DFT results

## Cs₂ClF (P4/mmm)
PBEsol results
remark: doubtful: the cell and its end members may not have kept one structure
energy of mixing from CsF and CsCl in the Fm-3m structure: 91.71 meV/atom